Within r²SCAN, ScInN2 (R-3m) is found to have a lowest optical phonon at the zone centre (negative if imaginary) of 136.4 cm⁻¹.